Computed values

yttrium aluminum oxide (Y3AlO6) (R3) / mBJ (remark: doubtful) / directional harmonic mean hole mass ⟨1/mh*⟩⁻¹: 2.721 m₀
thortveitite-type calcium pyroarsenate (C2/m) / PBE+D3(BJ) (remark: doubtful) / directional harmonic mean hole mass ⟨1/mh*⟩⁻¹: 2.074 m₀
In2GaBN4 (Cm), at 4 GPa / PBE / directional harmonic mean hole mass ⟨1/mh*⟩⁻¹: 0.209 m₀
barium beryllium oxide (BaBe3O4) (P-62c) / PBE (remark: doubtful) / directional harmonic mean hole mass ⟨1/mh*⟩⁻¹: 1.764 m₀
ordered SrHf0.5Ti0.5O3 (Fm-3m), +1.6% biaxial strain in the (001) plane / PBE (remark: doubtful) / directional harmonic mean hole mass ⟨1/mh*⟩⁻¹: 1.288 m₀ / E(ε) − E(0): 6.906 meV atom⁻¹
Ta3SbO10 (Pm), +2.25% uniaxial strain along [010] / PBE (remark: doubtful) / directional harmonic mean hole mass ⟨1/mh*⟩⁻¹: 2.292 m₀
ordered BaZr0.5Ti0.5O3 (P4/mmm), +2% biaxial strain in the (110) plane, other dimensions held / PBEsol (remark: doubtful) / directional harmonic mean hole mass ⟨1/mh*⟩⁻¹: 1.328 m₀
M'-type lutetium tantalate, +0.5% uniaxial strain along [010] / PBEsol / directional harmonic mean hole mass ⟨1/mh*⟩⁻¹: 1.976 m₀ / E(ε) − E(0): 0.054 meV atom⁻¹ / uniaxial stress (tension positive): 0.577 GPa
Al3B5N8 (Pmm2) / r2SCAN (remark: doubtful) / directional harmonic mean hole mass ⟨1/mh*⟩⁻¹: 1.254 m₀
lithium cadmium oxide (Li6CdO4) (P42/nmc), on the lattice of Li6ZnO4 / PBE (remark: doubtful) / directional harmonic mean hole mass ⟨1/mh*⟩⁻¹: 1.764 m₀
ordered Cd0.8Zn0.2Se (I-4m2), +1.6% uniaxial strain along [001], other dimensions held / r2SCAN / directional harmonic mean hole mass ⟨1/mh*⟩⁻¹: 0.236 m₀ / E(ε) − E(0): 1.244 meV atom⁻¹ / uniaxial stress (tension positive): 1.110 GPa
vacancy-ordered double perovskite K2PtBr6 (Fm-3m) / GLLB-SC (remark: doubtful) / directional harmonic mean hole mass ⟨1/mh*⟩⁻¹: 1.368 m₀